Computed values

With r2SCAN+rVV10, we obtain for RbCrSnSe4 (space group No. 6) a splitting between the top valence band and the next same-spin band of 0.00 eV. With r2SCAN+rVV10, we obtain for K2MnPo2 (space group Ibam) a splitting between the top valence band and the next same-spin band of 0.00 eV.